First-principles data

* AlC₄N₂H₄Br₃ (C2/c, monoclinic): r2SCAN+rVV10 mean phonon frequency (Al) 337 cm-1, mean phonon frequency (C) 862 cm-1, mean phonon frequency (N) 750 cm-1, mean phonon frequency (H) 1685 cm-1, mean phonon frequency (Br) 104 cm-1
* Cd4Te3Se (Pmm2): r2SCAN + spin-orbit coupling (remark: The undoped crystal's own electrons and holes change the coefficient by 10 μV/K or more up to 10¹⁸ per cm³ at 900 K, and the second set's often at heavier doping and lower temperature too. Those values hang on the gap, and on giving electrons and holes the same relaxation time. r2SCAN usually makes a gap too narrow. HSE06 gives these bands a gap of 1.16 eV) undoped Seebeck coefficient with scattering by density of states (600 K) -689 μV/K, undoped Seebeck coefficient with scattering by density of states (900 K) -456 μV/K
* ZnCa (Cmcm, orthorhombic): r²SCAN mean phonon frequency (Ca) 138 cm-1, mean phonon frequency (Zn) 106 cm-1
* chlorosodalite (Al₃Na₄Si₃O₁₂Cl): r²SCAN largest longitudinal e 0.28 C/m², largest longitudinal d 3.9 pC/N, largest shear d 6.8 pC/N, size of hydrostatic d 0.0 pC/N, largest longitudinal g 89.4 mV m/N, largest thickness coupling k2 1.7 %
* VO₂F (Pnma, orthorhombic), p-type carriers: r2SCAN + spin-orbit coupling highest power factor over relaxation time (300 K) 19 ×10¹⁰ W/(m K² s), highest power factor over relaxation time (600 K) 36 ×10¹⁰ W/(m K² s), highest power factor over relaxation time (900 K) 46 ×10¹⁰ W/(m K² s)
* ScAlO3 perovskite (Pnma): r²SCAN rms displacement at 298 K (O, a) 0.062 Å, rms displacement at 298 K (O, b) 0.067 Å, rms displacement at 298 K (O, c) 0.064 Å
* BiYSe₃ (P2₁/m, monoclinic), T = 600 K: r2SCAN+rVV10 frequency below which heat is carried (50%) 24 cm-1, frequency below which heat is carried (90%) 103 cm-1
* Zr2N2S (P63/mmc), at 600 K: r²SCAN frequency below which heat is carried in 100 nm grains (50%) 130 cm-1, frequency below which heat is carried in 100 nm grains (90%) 278 cm-1
* YLa₂O₃ (P3̄m1, trigonal): r²SCAN nearest neighbours (Y–O) 2.34 Å, nearest neighbours (La–O) 2.54 Å
* Sc₃P₂Te (P6₃/mmc, hexagonal): r²SCAN resistivity at 300 K (a) 12 μΩ cm, resistivity at 300 K (c) 650 μΩ cm
* CuBaAsS₄ (I4̄, tetragonal): r2SCAN+rVV10 isochoric specific heat at 298 K 0.395 J/(g K)
* SrCaSe2 (R-3m): r2SCAN and r2SCAN+rVV10 highest polar longitudinal frequency 255 cm-1
* K3VO(CO3)(O2)2 (Cm): r²SCAN vibrational free energy (50 K) 76 meV/atom, vibrational free energy (100 K) 74 meV/atom, vibrational free energy (200 K) 61 meV/atom, vibrational free energy (298 K) 41 meV/atom, vibrational free energy (600 K) -56 meV/atom, vibrational free energy (1000 K) -237 meV/atom
* ThRhGa (P-62m): r²SCAN percent change of axes for 1 percent of volume (a) 0.44, percent change of axes for 1 percent of volume (c) 0.12
* Ca₃SbN (Pm3̄m, cubic), T = 600 K: r²SCAN frequency below which heat is carried (50%) 81 cm-1, frequency below which heat is carried (90%) 278 cm-1
* Ca₃SiO (Imma, orthorhombic): r²SCAN strongest infrared line 165 cm-1, strongest infrared line's intensity 924 km/mol, total infrared intensity 4684 km/mol, highest polar longitudinal frequency 396 cm-1
* CoK₂F₄ (C2/m, monoclinic), T = 300 K: r2SCAN+U cubic forces at classical thermal displacements percent of harmonic 27, four phonon percent of heat carrying phonons scattering 20, tunnelling percent of conductivity 17
* MgCr2V2S8 (Imm2), at 300 K: r²SCAN median free path (heat carriers) 21 nm, median speed (heat carriers) 3.3 km/s, median lifetime (heat carriers) 6.5 ps
* TaMnO₄ (P2/c, monoclinic): r2SCAN+U (remark: has imaginary modes; without LO-TO splitting) top optical phonon 800 cm⁻¹
* Mg6Bi2PN (Fm-3m), holes: r2SCAN + spin-orbit coupling (remark: The undoped crystal's own electrons and holes change the coefficient by 10 μV/K or more up to 10¹⁸ per cm³ at 600 K and up to 10¹⁹ at 900 K, and the second set's often at heavier doping and lower temperature too. Those values hang on the gap, and on giving electrons and holes the same relaxation time. r2SCAN usually makes a gap too narrow. HSE06 gives these bands a gap of 0.61 eV) Seebeck coefficient at 600 K (doping 1e+18 per cm³) 472 μV/K, Seebeck coefficient at 600 K (doping 1e+19 per cm³) 289 μV/K, Seebeck coefficient at 600 K (doping 1e+20 per cm³) 128 μV/K, Seebeck coefficient at 600 K (doping 1e+21 per cm³) 76 μV/K
* Cu2C3S3 (P-1): r²SCAN energy of formation 0.03 eV per atom
* Cs2Ag2HfS4 (C222): r2SCAN+rVV10 rms displacement along one axis at 0 K (Cs) 0.051 Å, rms displacement along one axis at 0 K (Ag) 0.052 Å, rms displacement along one axis at 0 K (Hf) 0.034 Å, rms displacement along one axis at 0 K (S) 0.056 Å
* 1T-PtSe2 (P-3m1): r2SCAN+rVV10 energy of formation -0.44 eV per atom
* NH₄Ge₃O₈B (P1̄, triclinic), p-type carriers: HSE06 + spin-orbit coupling (remark: The holes are so heavy that they may hop rather than move in bands, which the calculation assumes) highest power factor over relaxation time (300 K) 2.3 ×10¹⁰ W/(m K² s), highest power factor over relaxation time (600 K) 1.7 ×10¹⁰ W/(m K² s), highest power factor over relaxation time (900 K) 1.5 ×10¹⁰ W/(m K² s)